DFT results

When trigonal ZrSnMoSe6 (space group P-31c) is calculated with SG4 (remark: doubtful: it includes the strain energy of another functional's geometry), the E_form is -0.62 eV per atom.

When Mo_{Ag} in orthorhombic Ag2O3 (space group Fdd2) (substitution level 1/12) is calculated with TASK, the computed largest Eg near the Fermi energy is 0.439 eV and the computed HOMO-LUMO gap is 0.000 eV.

When the (11-20) surface of La2FePdO6 (space group R-3) (11.3 Å film) is calculated with r²SCAN+rVV10 (remark: not the ground state; doubtful: it includes the strain energy of another functional's geometry), the surface energy is 1.14 J m⁻².

When tetragonal Cu2InAlTe4 (space group I-42m) is calculated with HISS, the computed direct gap Eg,dir is 1.504 eV.

We ran LC-ωPBE on monoclinic Cd3Hg2Se5 (space group Cm) and found that its computed largest Eg near the Fermi energy is 5.326 eV and its computed HOMO-LUMO gap is 5.326 eV.

When neutral Li_{i} in trigonal Cs3H2F (space group P-3m1) (periodic cell with 24 atoms) is calculated with GGA-PBEsol (remark: doubtful), the net spin magnetisation per cell is 0.333 μ_B and the largest local spin magnetic moment μ_spin is 0.009 μ_B.

When cubic MgTaIrZn (space group F-43m) is calculated with GGA-PBEsol, the GH is 62.76 GPa, the modulus of elasticity (Hill average) is 168.5 GPa, the C11 is 214.0 GPa, the C12 is 159.9 GPa, the C44 is 109.0 GPa and the Poisson's ratio (Voigt–Reuss–Hill average) is 0.342.

We ran r²SCAN on the tetragonal CoCu8 (001) surface (space group I4/mmm) (slab thickness = 7.1 Å) and found that its surface energy is 1.81 J m⁻².